Q: What does MACE-MPA-0 (machine-learned potential) give for SrCaSn2O6 (space group No. 225)?
A: The volume per atom is 13.7 Å³/atom.